Calculated properties

Rh2SnSb (P21/m) by r²SCAN → Vzz(Sn) 7.55 ×10²¹ V/m², EFG asymmetry parameter η at the Sn site 0.92, Vzz(Sb) 12.3 ×10²¹ V/m², EFG asymmetry parameter η at the Sb site 0.85, absolute value of the nuclear quadrupole coupling constant of antimony 161 MHz, highest nuclear quadrupole resonance frequency of antimony 43.7 MHz
LaTiPd6 (P4/mmm) by r²SCAN → reflectance at 450 nm 54 %, reflectance at 550 nm 52 %, reflectance at 633 nm 61 %, reflectance at 650 nm 60 %
LaAu2In4 (Pnma) by r²SCAN → interband part of Im ε(ω) at a photon energy of 3 eV 17, interband part of Im ε(ω) at a photon energy of 5 eV 4.9
Ba2NpO4 (I4/mmm) by r²SCAN → magnetic moment at the Np site 2.57 μ_B
ZrTiAsP (P-6m2) by r²SCAN → absolute value of the nuclear quadrupole coupling constant of titanium 10.8 MHz, highest nuclear quadrupole resonance frequency of titanium 2.31 MHz, Vzz(P) 0.95 ×10²¹ V/m², EFG asymmetry parameter η at the P site 0.00
ZrNi6In (P4/mmm) by r²SCAN → magnetic moment per atom 0.06 μ_B/atom
Sc2AgAl (P4/mmm) by r²SCAN → incompressibility 84 GPa
Np(OH)2Cl (P2_1/m) by HSE06 → calculated min. direct gap 3.67 eV
CCTO (CaCu3Ti4O12) by r²SCAN → VB1–VB2 splitting in the spin channel of the VBM 0.00 eV
MgCu4Bi (F-43m) by r²SCAN → mean Bader atomic volume of magnesium 6.2 Å^3, mean Bader atomic volume of copper 15.0 Å^3, mean Bader atomic volume of bismuth 25.6 Å^3
Ni2Ta9S6 (P-62m) by r²SCAN → mean ε2 over 800–2500 nm (interband only, no Drude term) 26
PdSnS (P2_13) by r²SCAN shifted to the HSE06 gap → α at 589 nm (direct transitions only) 46 per μm, theoretical maximum power conversion efficiency of a 0.5 μm thick solar cell from direct absorption 6.0 %
Hf4GaC2S (P-6m2) by r²SCAN → elastic stiffness C11 331 GPa, elastic stiffness C12 76.8 GPa, elastic stiffness C13 88.0 GPa, elastic stiffness C33 302 GPa, elastic stiffness C44 126 GPa
MnFeRhGe (Pmn21) by r²SCAN (remark: metallic, and in good metals electrons carry most of the heat) → K/μ 2.40, longitudinal sound velocity 5.07 km/s, shear-wave speed cs 2.62 km/s, average speed of sound 2.93 km/s, characteristic Debye temperature Θ 370 K, minimum lattice contribution to the thermal conductivity 1.0 W/m·K
Ca2ZnIn (P4/mmm) by r²SCAN → wavelength of the reflectance dip 550 nm, reflectance R(λ_dip) 51 %
CaAg2F8 (I422) by r²SCAN → ΔE_hull 6 meV atom⁻¹, atomization energy per atom 3.39 eV atom⁻¹, ρ_calc 4.24 g cm⁻³